Calculated properties

Hf₂Ti₄In₂C(101) in I4/mmm, No. 139 (9.8 Å film) was studied in r2SCAN+SOC (remark: doubtful: it includes the strain energy of another functional's geometry), where its surface energy equals 1.74 J/m².
The (100) surface of Sc2Se in Pnma (3.6 Å film) was studied in vdW-DF3-opt1, where its electron work function equals 3.66 eV.
MoWCo₃Pt₄ in Cm, No. 8 was studied in DFT-LDA (remark: doubtful: it includes the strain energy of another functional's geometry), where its E_mix (ref. W₂Co₃Pt₄ and Mo₂Co₃Pt₄, both C2/m) equals -0.196 meV atom⁻¹.
Within HISS, a slab cut parallel to the (11-20) plane of NiSnBi (about 8 Å thick (on the ordered crystal's own axes), with Sb for the outermost Sn) (remark: doubtful) is found to have a density of states within about 0.2 eV of the Fermi energy of 0.307 states/eV per atom.
Within PET-OMat-S (machine-learned potential), the (100) surface of Pb2SeTe in I41/amd (12.6 Å film) is found to have a surface energy of 0.10 J/m².
An ultrathin sheet of HfTe₂ (hafnium ditelluride) in R-3m, No. 166 (1 layer) was studied in DFT-LDA (remark: doubtful), where its electron work function equals 4.96 eV.
Cd substituting for Pd in Zr2PdAu3 in P4mm (1 in 4) was studied in GGA-PBEsol, where its density of states within about 0.4 eV of the Fermi energy equals 0.476 states/eV per atom.
SrMg₂Cu₂Sn₂(11-20) in R-3m, No. 166 (11.2 Å film) was studied in GGA-PBEsol, where its surface energy equals 0.88 J/m².
Hf substituting for Sc in MgY2ScC in P4/mmm (1 in 6) was studied in r2SCAN+rVV10, where its energy of substitution equals 0.09 eV.
Within r2SCAN+D3(BJ), a neutral Ti vacancy in Ti3TaN in Pm-3m (40-atom cell) is found to have a density of states within about 0.4 eV of the Fermi energy of 0.697 states/eV per atom.
Within rVV10, a neutral Ga-on-Bi antisite in BiGaSnTe in R3m (28-atom cell, from the pure elements) is found to have an energy of formation of 0.48 eV.
Within HSE06+D3, VOF₃ (vanadium oxytrifluoride) in Cmc2₁, No. 36 is found to have a calculated band gap of 5.47 eV.
The (110) surface of PdNi4 in I4/m (8.0 Å film) was studied in GGA-PBEsol, where its net magnetization equals 0.61 Bohr magnetons per atom.
A neutral O interstitial in Pt3Ni5 in Cmmm (32-atom cell) was studied in HSE12 (remark: doubtful), where its total magnetization of the cell equals 27.24 Bohr magnetons.
Substitutional Co on the Ni site (site 3 of 3) in Fe₄RhNi₃ in Pmma, No. 51 (1 in 12) was studied in r²SCAN, where its density of states within about 0.4 eV of the Fermi energy equals 0.776 states/eV per atom, its spin polarization around the Fermi energy equals -57.76 %, its total magnetization of the cell equals 56.98 Bohr magnetons and its highest spin moment of any atom equals 2.943 Bohr magnetons.
Within PBEsol+D3(BJ), substitutional Br on the Se site (site 3 of 3) in ordered GaSe₀.₇₅S₀.₂₅ in Pmc2₁, No. 26 (1 in 12) (remark: doubtful: it includes the strain energy of another functional's geometry) is found to have an energy of substitution of 0.67 eV.